Computed values

formula; space group; case; method; remark; result
Cu4S3I; P3m1; -; r2SCAN+rVV10; -; "ρ_calc 5.28 g/cm3; energy relative to competing phases 42 meV per atom; cohesive energy 3.63 eV atom⁻¹; total DOS at the Fermi energy 0.24 per eV per atom"
GeS2; I-42d; interstitial Ne; the study of a defect (r2SCAN, against HSE06's band edges); -; "formation energy of the defect with the Fermi level at mid-gap, under growth conditions that favour it 1.04 eV; energy to form the interstitial from its elemental reservoir at a mid-gap Fermi level 1.04 eV"
LiLa3Ge3; Cmcm; -; r²SCAN; -; bulk modulus K 58 GPa
rock-salt holmium monotelluride; -; -; r2SCAN+rVV10; 4f moments left out; magnetization M 0.00 Bohr magnetons per atom
Mn₂Ga₂Si; P-3m1; (11-20)-oriented surface; r²SCAN; -; surface energy 1.26 J/m²
Sc₅Si₄; Cmce; -; r²SCAN; -; average volume per atom 19.3 A^3/atom
La₃Si₂O; P-1; -; r2SCAN+rVV10; -; "ρ_calc 5.36 g/cm3; energy relative to competing phases 66 meV per atom; cohesive energy 5.74 eV atom⁻¹; total DOS at the Fermi energy 0.45 per eV per atom"
Mg₄ZrN₄; P-1; S at an interstitial site (Sᵢ); r²SCAN; -; "S–host binding energy for a single guest atom -0.84 eV; partial atomic volume of a single added S atom 14.4 Å³; net cell magnetic moment change ΔM for one added S atom 0.00 μB"
Mg₂₄Zn₄Ni₃SnO₃₂; I4/mmm; -; r2SCANh; -; ΔEf -2.57 eV atom⁻¹
Ge₅SeS₄; P2₁/c; -; HSE; -; calculated bandgap energy 1.60 eV
ErAgTe2; P-421m; (100) surface; r²SCAN; -; surface energy 0.46 J/m²
HfTaN₂; Pbcm; -; OFR2; -; calculated bandgap energy 0.00 eV